DFT results

InAlCl6 [C2]
functional: SCAN
m_e*: 0.92 mₑ

ordered BaSe0.8Te0.2 [Immm, orthorhombic]
functional: HLE16
remark: doubtful
m_e*: 0.62 mₑ

ordered Mg0.25Cd0.75S0.75Se0.25 [Cm, monoclinic]
functional: DFT (LDA)
m_e*: 0.12 mₑ

AgCsO2 [C2/c, monoclinic]
functional: DFT-r2SCAN
remark: doubtful
m_e*: 2.32 mₑ

CsSrInI6 [P312]
functional: DFT-PBEsol
m_e*: 0.69 mₑ

AlInO3 [R3m, rhombohedral]
functional: DFT (LDA)
m_e*: 0.27 mₑ

ordered RbNaSe0.5Te0.5 [P4mm, tetragonal]
functional: MS-PBEl
m_e*: 0.27 mₑ

MnC2N2SeS [Cm]
functional: optB86b-vdW
remark: not the ground state
m_e*: 1.28 mₑ

Ga4P2BiSb [P-4m2]
functional: DFT-HSE06
m_e*: 0.04 mₑ

ordered Ba0.5Sr0.5AgP [P-3m1, trigonal]
functional: N12
remark: doubtful: the gap is so narrow that the bands may be inverted
m_e*: 0.45 mₑ

BaNiF6 [R-3]
functional: HLE17
remark: doubtful
m_e*: 3.48 mₑ

Hf2S2Se4Ti [C2/m, monoclinic]
functional: r2SCAN+D3(BJ)
remark: doubtful
m_e*: 0.53 mₑ

NaO6PbScTi [R3, rhombohedral]
functional: DFT (LDA)
m_e*: 0.99 mₑ

C2CsKPd [P3m1, trigonal]
functional: EV93
m_e*: 0.58 mₑ

HfLaNaO6Sn [R3, rhombohedral]
functional: SCAN+rVV10
m_e*: 0.66 mₑ

RbLuO2 [P63/mmc]
functional: r2SCAN+D3(BJ)-ATM
m_e*: 0.58 mₑ

PbCd5S6 [R3]
functional: mBJ
m_e*: 0.36 mₑ

MgZnHg2S4 [Cm]
functional: HISS
m_e*: 0.17 mₑ

Au2CdSe3SiTe [Cm, monoclinic]
functional: v2-sregTM
m_e*: 0.47 mₑ

ordered Ga0.8Al0.2As0.4Sb0.6 [Cm, monoclinic]
functional: DFT-HSE06
m_e*: 0.06 mₑ

CsNaS [R-3m, rhombohedral]
functional: TASK
m_e*: 0.44 mₑ

AgK2NaO2 [I4/mmm, tetragonal]
functional: v2-sregTM
m_e*: 0.79 mₑ

MgSSeTeZn2 [C2, monoclinic]
functional: DFT-r2SCAN
m_e*: 0.17 mₑ

AsBr2Cl4NaRb2 [I4/mmm, tetragonal]
functional: DFT-HSE06
m_e*: 0.50 mₑ

CdHgMgS3 [Imm2, orthorhombic]
functional: rMGGAC
m_e*: 0.22 mₑ

GaH12NSn3 [R3m, rhombohedral]
functional: vdW-DF2
m_e*: 0.51 mₑ

Ca2GaSbO6 [I4/m]
functional: DFT-r2SCAN
m_e*: 0.35 mₑ

Cu2I4Mg [I-42m, tetragonal]
functional: DFT-r2SCAN
m_e*: 0.25 mₑ

I3MgTl [P21/m, monoclinic]
functional: r2SCAN+rVV10+SOC
m_e*: 0.51 mₑ

CsZnInCl6 [P312]
functional: DFT-r2SCAN
m_e*: 0.79 mₑ

GaPSSe3 [P1, triclinic]
functional: DFT-r2SCAN
m_e*: 0.79 mₑ

CaCl6GeNa2 [R3, rhombohedral]
functional: DFT-r2SCAN
m_e*: 1.57 mₑ